Simulation summary

otherwise H-saturated diamond(001)-2×1 slab, reaction H(g) + SiH2Cl* → SiH2* + HCl(g) (abstraction by a radical) at a surface C atom, adjacent C-H group, surface supercell of 1.01 nm² by r2SCAN+rVV10 -> H-Cl distance at the transition state (a bond that the reaction forms) 1.50 Å, Si-Cl distance at the transition state (a bond that the reaction breaks) 2.40 Å, lower bound on the transition state's imaginary frequency 334 cm-1